Benchmark for Ba2EuCu3O7 (Pmmm)

Debye temperature. In the lab it is 255 K (123, local value for Eu atoms only, 151Eu Mössbauer). Calculations give 423 K with DFT-r2SCAN.